First-principles data

When the silver interstitial in beta-Si$_{3}$N$_{4}$ (μ$_{tot}$(q = -1) = 0 μB, μ$_{tot}$(q = -2) = 1 μB) is calculated with HISS (remark: one charge is never the lowest (negative U); from an extrapolated curve; such values missed their lab check), the relaxation energy in charge state -2, from the equilibrium geometry of charge state -1 is 2.64 eV. When the potassium interstitial in α-quartz SiO$_{2}$ (net spin moment: 1 μB for charge 0, 0 μB for charge -1, metastable defect configuration for charge -1) is calculated with r²SCAN (remark: one charge is never the lowest (negative U); from an extrapolated curve; such values missed their lab check), the relaxation energy in charge state -1, from the equilibrium geometry of charge state 0 is 1.30 eV and the Huang-Rhys parameter for charge state -1, from the relaxed geometry of charge state 0 is 39. We ran DD-r2SCAN on hafnium-site lanthanum adjacent to a missing oxygen atom in monoclinic HfO$_{2}$ in P2$_{1}$/c (O site, CN = 3 (Hf), d$_{avg}$ = 2.08 Å, M = 1 μB (q = 0), 0 μB (q = -1)) (remark: such values missed their lab check) and found that its relaxation energy in charge state 0, from the equilibrium geometry of charge state -1 is 0.98 eV, its Huang-Rhys parameter for charge state 0, from the relaxed geometry of charge state -1 is 29, its effective vibrational quantum ħΩ at charge 0 along the generalized coordinate Q between charge states 0 and -1 is 28 meV, its relaxation energy in charge state -1, from the equilibrium geometry of charge state 0 is 0.93 eV, its Huang-Rhys parameter for charge state -1, from the relaxed geometry of charge state 0 is 28 and its effective vibrational quantum ħΩ at charge -1 along the generalized coordinate Q between charge states 0 and -1 is 26 meV. We ran HISS on As on Si's site next to a vacancy of C in 4H-SiC in P63mc (on the hexagonal site of C and the hexagonal site of Si, net spin 0 μB at charge +1 and 1 μB at charge 0) (remark: such values missed their lab check) and found that its relaxation energy in charge state +1, from the equilibrium geometry of charge state 0 is 0.60 eV, its Huang-Rhys parameter for charge state +1, from the relaxed geometry of charge state 0 is 15, its effective vibrational quantum ħΩ at charge +1 along the generalized coordinate Q between charge states +1 and 0 is 35 meV, its relaxation energy in charge state 0, from the equilibrium geometry of charge state +1 is 0.66 eV, its Huang-Rhys parameter for charge state 0, from the relaxed geometry of charge state +1 is 15 and its effective vibrational quantum ħΩ at charge 0 along the generalized coordinate Q between charge states +1 and 0 is 38 meV. We ran r²SCAN on the hydrogen interstitial in sapphire (Al$_{2}$O$_{3}$) (μ$_{tot}$(q = +1) = 0 μB, μ$_{tot}$(q = 0) = 1 μB) (remark: one charge is never the lowest (negative U); such values missed their lab check) and found that its relaxation energy in charge state +1, from the equilibrium geometry of charge state 0 is 3.89 eV. We ran HSE on the niobium interstitial in Si (μ$_{tot}$(q = 0) = 1 μB, μ$_{tot}$(q = -1) = 0 μB) (remark: such values missed their lab check) and found that its relaxation energy in charge state 0, from the equilibrium geometry of charge state -1 is 0.08 eV, its Huang-Rhys parameter for charge state 0, from the relaxed geometry of charge state -1 is 3.1, its effective vibrational quantum ħΩ at charge 0 along the generalized coordinate Q between charge states 0 and -1 is 25 meV, its relaxation energy in charge state -1, from the equilibrium geometry of charge state 0 is 0.07 eV, its Huang-Rhys parameter for charge state -1, from the relaxed geometry of charge state 0 is 2.8 and its effective vibrational quantum ħΩ at charge -1 along the generalized coordinate Q between charge states 0 and -1 is 26 meV. When a nitrogen-on-gallium antisite in GaN (net spin moment: 0 μB for charge +2, 1 μB for charge +1, metastable defect configuration for charge +1) is calculated with HISS (remark: a lower electronic state was found; such values missed their lab check), the relaxation energy in charge state +2, from the equilibrium geometry of charge state +1 is 1.04 eV, the Huang-Rhys parameter for charge state +2, from the relaxed geometry of charge state +1 is 33, the effective vibrational quantum ħΩ at charge +2 along the generalized coordinate Q between charge states +2 and +1 is 28 meV, the relaxation energy in charge state +1, from the equilibrium geometry of charge state +2 is 1.00 eV, the Huang-Rhys parameter for charge state +1, from the relaxed geometry of charge state +2 is 37 and the effective vibrational quantum ħΩ at charge +1 along the generalized coordinate Q between charge states +2 and +1 is 24 meV.